When a carbon-for-oxygen substitution next to a carbon-for-silicon substitution (CO–CSi) in α-quartz silica in #154 (charge +2, C1 symmetry, local vibrational mode: the 2nd highest of 4, mainly a stretch of O-C) is calculated with RPBE at r2SCAN's lattice (remark: its lab check passed, but had no case like this), the harmonic wavenumber is 1509 cm-1. When the band of the bend of SiH bonded to three Si (4 modes per cell) at the reacting site before the step SiH2Cl2(g) → SiH2Cl* + Cl* (at two bonded surface atoms (bare Si and bare Si)) on otherwise H-covered Si(110) (1.3 nm² cell) is calculated with r2SCAN+rVV10, the harmonic wavenumber (intensity-weighted mean) is 631 cm-1 and the harmonic wavenumber with D in place of H is 471 cm-1.